Simulation summary

BuNH2 adsorbed on hydroxylated monoclinic HfO2(-111), with 2.3 terminal OH and 2.3 bridging OH per nm² (coverage 0.76 per nm², intact) was studied in r²SCAN+rVV10, where its Bader charge on the adsorbate (net, positive for electron loss) equals 0.07 e and its shift in the local vacuum level above the surface upon adsorption equals -0.57 eV.
adsorbed Si(CH3)(OC(CH3)(CHC(CH3)(O))) on ruthenium (0001) was studied in rev-vdW-DF2, where its Bader charge on the adsorbate (net) equals -0.32 e, its work-function difference between the surface with and without the adsorbate, one adsorbate per 1.02 nm² equals -0.94 eV and its highest adsorbate normal-mode frequency (harmonic approximation) equals 3036 cm^-1.
Within rev-vdW-DF2, Cu(CH3C(O)CHC(CH2)O)(acac) adsorbed on Al-terminated θ-CuAl2(001) (acac: acetylacetonate) (remark: the surface itself rearranges; a bond is so stretched that an adsorbate may be little more than its pieces) is found to have a Bader charge on the adsorbate (net) of -4.78 e, a work-function difference between the surface with and without the adsorbate, one adsorbate per 1.83 nm² of -0.40 eV and a highest adsorbate normal-mode frequency (harmonic approximation) of 3087 cm^-1.
Within r²SCAN+rVV10, MeSH adsorbed on hydroxylated anatase TiO2(001), with 4.7 terminal OH per nm² (coverage 0.78 per nm², intact) (remark: the real surface's reconstruction is left out) is found to have a Bader charge on the adsorbate (net, positive for electron loss) of 0.13 e and a shift in the local vacuum level above the surface upon adsorption of -0.37 eV.
Within rev-vdW-DF2, RhF adsorbed on Al/Rh-terminated RhAl(110) is found to have a Bader charge on the adsorbate (net) of -1.17 e, a work-function difference between the surface with and without the adsorbate, one adsorbate per 1.01 nm² of 0.83 eV and a highest adsorbate normal-mode frequency (harmonic approximation) of 574 cm^-1.
Si2Cl6 adsorbed on α-cristobalite SiO2(101) with 4.9 Si-CH3 per nm² (coverage 0.61 per nm², intact) was studied in r²SCAN+rVV10, where its Bader charge on the adsorbate (net, positive for electron loss) equals 0.00 e and its shift in the local vacuum level above the surface upon adsorption equals 0.03 eV.
(benzene)(1,3-cyclohexadiene)ruthenium adsorbed on bare RuO2(110) (adsorbed without dissociation, 0.85/nm²) was studied in r²SCAN+rVV10 (remark: partly dissociated, with a bond stretched by over 18%; the slab's magnetism is unchecked; the slab's magnetism is probably much exaggerated; at best metastable, as a reacted form is lower in r2SCAN+rVV10), where its Bader charge on the adsorbate (net, positive for electron loss) equals 0.76 e, its adsorbate-induced work-function shift, Δφ equals -1.74 eV and its absolute Hirshfeld spin moment of the adsorbate equals 0.60 Bohr magnetons.
Within rev-vdW-DF2, the CC(CF3)O/Ir(111) adsorption system is found to have a Bader charge on the adsorbate (net) of -0.81 e, a work-function difference between the surface with and without the adsorbate, one adsorbate per 1.03 nm² of 0.36 eV and a highest adsorbate normal-mode frequency (harmonic approximation) of 1249 cm^-1.
Within rev-vdW-DF2, AlI(ads) on (Al,Ni)-terminated NiAl(110) with Cl preadsorbed at 7.5 nm⁻² (in-plane cell area 0.94 nm²) is found to have a Bader charge on the adsorbate (net) of 1.39 e, a ΔWF on adsorption of 0.35 eV and a highest adsorbate normal-mode frequency (harmonic approximation) of 366 cm^-1.
SiMe3(NEt2) adsorbed on amorphous Si2N2O with 1.7 NH2, 3.4 OH and 3.4 NH per nm² (adsorbed without dissociation, 0.85/nm²) was studied in r²SCAN+rVV10 (remark: one small patch, and a learned potential made the glass; the surface is metastable, as it has a lower form), where its Bader charge on the adsorbate (net, positive for electron loss) equals 0.05 e and its shift in the local vacuum level above the surface upon adsorption equals -0.50 eV.
Within rev-vdW-DF2, adsorbed PF on the Si-terminated (011) surface of MnP-type RhSi (axis convention b < a < c) is found to have a Bader charge on the adsorbate (net) of -0.27 e, a work-function difference between the surface with and without the adsorbate, one adsorbate per 1.58 nm² of 0.14 eV and a highest adsorbate normal-mode frequency (harmonic approximation) of 719 cm^-1.
Within r²SCAN+rVV10, the H adatom on AlN(0001) with 0.75 ML OH and 0.25 ML H2O (per top-layer Al atom) (coverage of 1.00 nm⁻²) (remark: the program warned about an electronic state; a self-trapped state could be lower; the gap nearly closes, so it's sensitive to the cell and method; the slab has an unscreened polarization field; the surface is metastable, as it has a lower form; a bond of the surface opens) is found to have a Bader charge on the adsorbate (net, positive for electron loss) of 0.58 e, a shift in the local vacuum level above the surface upon adsorption of -3.24 eV and an absolute Hirshfeld spin moment of the adsorbate of 0.01 Bohr magnetons.
Within r²SCAN+rVV10, atomic H adsorbed on TiN(111), with a full layer of O in the places of the next N, and H on one O in three (coverage of 1.08 nm⁻²) (remark: an idealized termination; at best metastable, as a reacted form is lower in r2SCAN+rVV10) is found to have a Bader charge on the adsorbate (net, positive for electron loss) of 0.59 e, an adsorbate-induced work-function shift, Δφ of -0.52 eV and an absolute Hirshfeld spin moment of the adsorbate of 0.00 Bohr magnetons.
Within r²SCAN+rVV10, MeCHO adsorbed on bare β-Mo2N(001) (coverage 0.69 per nm², intact) (remark: the surface is metastable, as it has a lower form) is found to have a Bader charge on the adsorbate (net, positive for electron loss) of -0.93 e and an adsorbate-induced work-function shift, Δφ of -0.22 eV.
Within rev-vdW-DF2, CH2CCH adsorbed on the Si-terminated (10-11) surface of hexagonal MoSi2 is found to have a Bader charge on the adsorbate (net) of -1.70 e, a work-function difference between the surface with and without the adsorbate, one adsorbate per 1.07 nm² of -0.32 eV and a highest adsorbate normal-mode frequency (harmonic approximation) of 3107 cm^-1.
adsorbed MoCl5 on Mo(110) with preadsorbed O at 10.7 atoms/nm² (in-plane cell area 1.12 nm²) was studied in rev-vdW-DF2 (remark: the layer rearranges into a higher form than its reference, and a lower one may exist; it may split as it lands; the layer has a lower arrangement that the search missed), where its Bader charge on the adsorbate (net) equals -0.60 e, its ΔWF on adsorption equals 0.43 eV and its highest adsorbate normal-mode frequency (harmonic approximation) equals 367 cm^-1.
Within rev-vdW-DF2, C2H5 adsorbed on the Si-terminated Mo3Si(110) surface is found to have a Bader charge on the adsorbate (net) of -0.61 e, a work-function difference between the surface with and without the adsorbate, one adsorbate per 1.35 nm² of -0.15 eV and a highest adsorbate normal-mode frequency (harmonic approximation) of 2986 cm^-1.
Within rev-vdW-DF2, SiH3 adsorbed on Si-terminated C54-TiSi2(111) precovered with 10.3 Cl per nm² (1.36 nm² cell) (remark: the surface itself rearranges; the layer rearranges into a lower form than its reference; the layer has a lower arrangement that the search missed; may include a further rebuilding of the surface) is found to have a Bader charge on the adsorbate (net) of 0.21 e, a ΔWF on adsorption of -0.16 eV and a highest adsorbate normal-mode frequency (harmonic approximation) of 2192 cm^-1.
SiH4 on GaN(10-10) with NH2 on all top Ga sites and H on all top N sites, one per site (adsorbed without dissociation, 1.01/nm²) was studied in r²SCAN+rVV10, where its Bader charge on the adsorbate (net, positive for electron loss) equals -0.02 e and its shift in the local vacuum level above the surface upon adsorption equals 0.11 eV.
Within r²SCAN+rVV10, ZnEt2 adsorbed on bare NiSi(010), in the setting Pnma, whose b is the shortest axis (adsorbed without dissociation, 0.44/nm²) (remark: the thin slab distorts; the surface is metastable, as it has a lower form; at best metastable, as a reacted form is lower in r2SCAN+rVV10) is found to have a Bader charge on the adsorbate (net, positive for electron loss) of 0.00 e and an adsorbate-induced work-function shift, Δφ of -0.26 eV.
Within r²SCAN+rVV10, HNEt2 adsorbed on hydroxylated α-Al2O3(0001), with 15.3 bridging OH per nm² (adsorbed without dissociation, 0.73/nm²) is found to have a Bader charge on the adsorbate (net, positive for electron loss) of 0.03 e and a shift in the local vacuum level above the surface upon adsorption of -0.18 eV.
Within rev-vdW-DF2, Co(PF3)3 adsorbed on Co/Si-terminated CoSi2(110) is found to have a Bader charge on the adsorbate (net) of -0.31 e, a work-function difference between the surface with and without the adsorbate, one adsorbate per 1.62 nm² of 0.19 eV and a highest adsorbate normal-mode frequency (harmonic approximation) of 855 cm^-1.
Within r²SCAN+rVV10, RuO4 adsorbed on bare monoclinic ZrO2(-111) (coverage 0.75 per nm², intact) is found to have a Bader charge on the adsorbate (net, positive for electron loss) of -0.23 e and a shift in the local vacuum level above the surface upon adsorption of -0.01 eV.
acetic acid adsorbed on clean Co(0001) (adsorbed without dissociation, 1.19/nm²) was studied in r²SCAN+rVV10, where its Bader charge on the adsorbate (net, positive for electron loss) equals -0.07 e, its adsorbate-induced work-function shift, Δφ equals -1.31 eV and its absolute Hirshfeld spin moment of the adsorbate equals 0.03 Bohr magnetons.